{"compound": "Pb3O4", "space_group": "P42/mbc", "method": "r²SCANh", "net spin moment [μB per atom]": 0.0}
{"compound": "Bi3W2SbO12", "space_group": "P1, #1", "method": "r2SCAN", "net spin moment [μB per atom]": 0.0}
{"compound": "TmTaSi", "space_group": "P4/nmm, #129", "method": "r2SCAN", "remark": "4f moments left out", "net spin moment [μB per atom]": 0.2}
{"compound": "LaRh3Ge2", "space_group": "P63/mmc, #194", "method": "r2SCAN", "V/N [A^3/atom]": 18}
{"compound": "NaAsTe2", "space_group": "R-3m", "method": "r²SCAN+rVV10", "net spin moment [μB per atom]": 0.0}
{"compound": "Rb4TiO4", "space_group": "P-1", "method": "r2SCAN", "calculated density [g/cm3]": 3.91, "energy relative to competing phases [meV atom⁻¹]": -46, "cohesion energy [eV atom⁻¹]": 4.33}
{"compound": "AgMg2GaS4", "space_group": "Pmn21", "system": "temperature: 600, bands: hse06, carriers: holes, doping: 19", "method": "strained cells' stresses (r²SCAN+rVV10)", "longitudinal elastic modulus (AMSET input) [GPa]": 92}
{"compound": "Pr2MgFeO6", "space_group": "C2/m, #12", "method": "r2SCAN", "calculated density [g/cm3]": 6.47, "energy relative to competing phases [meV atom⁻¹]": -26}
{"compound": "SrGaAsO", "space_group": "P63mc", "system": "temperature: 300", "method": "Boltzmann equation in PET-MAD, on a structure that the potential relaxed and DFT didn't", "coherence (tunnelling) conductivity normalised to total κL at room temperature (BTE, MLIP force constants) [%]": 0.95, "four-phonon scattering rate normalized to the total rate for heat-carrying phonons at room temperature (BTE with MLP force constants) [%]": 8.0, "phonon mean free path at 50% cumulative lattice thermal conductivity at room temperature (BTE, machine-learning potential) [nm]": 27.5, "phonon thermal conductivity along a at room temperature from the BTE with MLIP force constants [W/mK]": 9.13, "MLIP-based phonon thermal conductivity in the b direction at room temperature from Boltzmann transport theory [W/mK]": 9.13, "c-axis κ_lat at room temperature from Boltzmann transport with a machine-learned force field [W/mK]": 5.10}
{"compound": "Ti3GeO8", "space_group": "Cmmm, #65", "method": "r²SCANh", "electronic part of the relative permittivity (εel)": 5.73, "frequency of the lowest Γ-point optical mode [cm⁻¹]": -93, "highest phonon frequency at Γ with the non-analytical term correction [cm⁻¹]": 836}
{"compound": "Mn3Fe", "space_group": "P4/mmm, #123", "method": "r²SCAN, with independent particles", "film extinction coefficient at 365 nm": 3.31, "film refractive index at 365 nm": 2.47}
{"compound": "MnP-type palladium monosilicide (111) surface", "space_group": "Pnma, #62", "method": "r2SCAN", "specific surface energy [J m-2]": 1.3}
{"compound": "Cd4BeTe5", "space_group": "I-4, #82", "method": "B3LYP", "electronic part of the relative permittivity (εel)": 7.29, "frequency of the lowest Γ-point optical mode [cm⁻¹]": 48, "highest phonon frequency at Γ with the non-analytical term correction [cm⁻¹]": 383}
{"compound": "TaNb2B6", "space_group": "P6/mmm, #191", "method": "r²SCAN+rVV10", "bulk modulus K [GPa]": 306}
{"compound": "MgZn2Se3", "space_group": "Cc, #9", "method": "HSEsol", "static dielectric constant": 8}
{"compound": "KLaTe2", "space_group": "R-3m, #166", "system": "temperature: 300, mass of: K, mass: 85.5", "method": "Boltzmann equation in r²SCAN, with K's mass set to 85.5", "κl,avg (300 K, BTE, r2SCAN, mass of one element modified) [W/mK]": 2.16, "largest eigenvalue of κ_lat (r2SCAN, phonon BTE, T = 300 K, one element's mass altered) [W/mK]": 2.58, "smallest principal component of the lattice thermal conductivity tensor at room temperature from the Boltzmann transport equation with r²SCAN and a modified mass for one element [W/mK]": 1.32, "ratio of κph along the most conductive direction to that along the least conductive at room temperature with one element assigned a different mass (Boltzmann transport, r²SCAN meta-GGA)": 1.95, "κ_lat (avg., isotopically pure, 300 K, r2SCAN-BTE, mass of one element modified) [W/mK]": 2.18, "average phonon linewidth-to-frequency ratio at room temperature from the r2SCAN Boltzmann transport equation with the mass of one element modified [%]": 1.64}
{"compound": "ZnBe2Te3", "space_group": "Imm2, #44", "system": "temperature: 600, bands: hse06, carriers: holes, doping: 19", "method": "strained cells' stresses (r²SCAN+rVV10)", "longitudinal elastic modulus (AMSET input) [GPa]": 106}
{"compound": "Nd3Bi2Se", "space_group": "P-3m1, #164", "method": "r²SCAN+rVV10", "V/N [A^3/atom]": 31}
{"compound": "HfAg3", "space_group": "P4/nmm", "method": "r²SCAN+D4", "bulk modulus K [GPa]": 107}
{"compound": "NaY(SeO3)2", "space_group": "Pna21, #33", "method": "r2SCAN", "G [GPa]": 23, "E-modulus [GPa]": 59}
{"compound": "Ba3NiIr2O9", "space_group": "P63/mmc, #194", "system": "double counting: following, kelvin: 600", "method": "r²SCAN+DMFT at 600 K", "magnetic-ion PDOS normalized to the total DOS at the poorer DMFT gap edge (0 when the gap is absent or determined by a wide band) [%]": 0.00}
{"compound": "Sr3Ge2P4", "space_group": "P21/c, #14", "method": "Boltzmann equation in r²SCAN+rVV10", "proportion of κL due to wave-like phonon tunnelling at room temperature (Boltzmann equation, r2SCAN) [%]": 5.85, "r2SCAN Boltzmann-transport lattice thermal conductivity anisotropy (highest/lowest direction) at room temperature": 1.29, "smallest principal value of the lattice thermal conductivity tensor at room temperature from the Boltzmann transport equation with r²SCAN [W/mK]": 4.02, "mean relative phonon linewidth at room temperature (BTE, r2SCAN) [%]": 1.16, "mean κ_lat at room temperature obtained by solving the phonon Boltzmann equation with r2SCAN force constants [W/mK]": 4.53}
{"compound": "NaSi2N3", "space_group": "Cmc21, #36", "method": "AMSET (on HSE06's bands)", "electron mobility (μe) in the PD [cm² V⁻¹ s⁻¹]": 264.2, "mobility μp of holes in the photodiode material [cm² V⁻¹ s⁻¹]": 26.2}
{"compound": "CrB-type HfPt (131) surface", "method": "r2SCAN", "electron work function [eV]": 3.8}